DFT results

C₃Mo₂ScTi [Cm, No. 8] by r²SCAN → absorption of a small sphere in water (400 to 700 nm) 14 μm²/μm³, absorption of a small sphere in water (700 to 1350 nm) 5.3 μm²/μm³
SnSrZn [P6₃/mmc, No. 194] by r²SCAN → nearest neighbours (Zn–Sn) 2.66 Å, nearest neighbours (Sr–Zn) 3.52 Å
Ac₂CO₇Si [P1̄, No. 2] by r²SCAN → electrons per atom (filled shells, C 2p) 1.4, band centre from the valence band top (filled shells, C 2p) -6.05 eV, electrons per atom (filled shells, O 2p) 4.8, band centre from the valence band top (filled shells, O 2p) -2.44 eV
C5H12ClNO2 [P21] by r2SCAN+rVV10 → mean Bader charge (C) 0.40 e, mean Bader charge (H) 0.20 e, mean Bader charge (O) -1.23 e, mean Bader charge (N) -1.13 e, mean Bader charge (Cl) -0.75 e
Cu₂K₂Te₅ [Cmcm, No. 63] by r2SCAN+rVV10 → interband ε2 (0.5 eV) 7.0, interband ε2 (0.75 eV) 8.3, interband ε2 (1 eV) 7.3, interband ε2 (1.25 eV) 8.9, interband ε2 (1.5 eV) 7.6, interband ε2 (2 eV) 9.0
Cl₅GdRb₂ [Pnma, No. 62] by r2SCAN+rVV10 → magnetic moment 0.9 μB per atom
AtBiCl₄ [C2/c, No. 15] by r2SCAN+rVV10 → mean Bader charge (Bi) 1.74 e, mean Bader charge (At) 0.47 e, mean Bader charge (Cl) -0.55 e
CaGa₂Pd [Cmcm, No. 63] by r²SCAN → formation energy -0.7 eV per atom